DFT results

Within r²SCAN+rVV10, Hf4SiTe5 (space group C2/m) is found to have a DOS(EF) of 0.40 per eV per atom.
Cu2PdGe (space group I-4m2) was studied in DFT (r2SCAN), where its DOS(EF) equals 0.40 per eV per atom.
CuAg4Ga4 (space group I4/mmm) was studied in DFT (r2SCAN), where its DOS(EF) equals 0.28 per eV per atom.
Within DFT (r2SCAN), Sc2RuSi2 (space group C2/m) is found to have a DOS(EF) of 0.55 per eV per atom.
Within r²SCAN+rVV10, Ac3OsBr3 (space group P21/m) is found to have a DOS(EF) of 0.054 per eV per atom.
Within DFT (r2SCAN), ErAlGe (space group Cmcm) is found to have a DOS(EF) of 0.25 per eV per atom.
Within DFT (r2SCAN), Ba2RhZrO6 (space group Fm-3m) is found to have a DOS(EF) of 0.40 per eV per atom.
Within DFT (r2SCAN), Pd2AuGa (space group P4/mmm) is found to have a DOS(EF) of 0.13 per eV per atom.
Within DFT (r2SCAN), La2MgNi3Sn4 (space group P-4m2) is found to have a DOS(EF) of 0.46 per eV per atom.
La2Ir2Al (space group C2/c) was studied in DFT (r2SCAN), where its DOS(EF) equals 0.42 per eV per atom.
Within DFT (r2SCAN), Mn4Cu2Ga3 (space group P-6m2) is found to have a DOS(EF) of 0.44 per eV per atom.
Within DFT (r2SCAN), LaSc2O4 (space group Cmcm) is found to have a DOS(EF) of 0.20 per eV per atom.
Y2AlSi2 (space group Immm) was studied in DFT (r2SCAN), where its DOS(EF) equals 0.46 per eV per atom.
Within DFT (r2SCAN), WCoPt2 (space group I4/mmm) is found to have a DOS(EF) of 0.80 per eV per atom.
Within DFT (r2SCAN), SrLa3Al8 (space group P3m1) is found to have a DOS(EF) of 0.57 per eV per atom.
Within DFT (r2SCAN), HfCo5 (space group P6/mmm) is found to have a DOS(EF) of 1.05 per eV per atom.
Within DFT (r2SCAN), Y2ZrGaN (space group P4/mmm) is found to have a DOS(EF) of 0.38 per eV per atom.
Within DFT (r2SCAN), MgHf2In (space group P4/mmm) is found to have a DOS(EF) of 0.83 per eV per atom.
Within DFT (r2SCAN), FePt6Ag (space group P4/mmm) is found to have a DOS(EF) of 0.79 per eV per atom.
Ba3MgPt2O9 (space group P6_3/mmc) was studied in DFT (r2SCAN), where its DOS(EF) equals 0.40 per eV per atom.
Within DFT (r2SCAN), Ca2In (space group P6_3/mmc) is found to have a DOS(EF) of 1.16 per eV per atom.
Within DFT (r2SCAN), Mn2Ga2Si (space group P-3m1) is found to have a DOS(EF) of 0.42 per eV per atom.
Within DFT (r2SCAN), Ru2AlAs (space group P4/mmm) is found to have a DOS(EF) of 0.24 per eV per atom.
BaPt2AlSn (space group P2_1/m) was studied in DFT (r2SCAN), where its DOS(EF) equals 0.63 per eV per atom.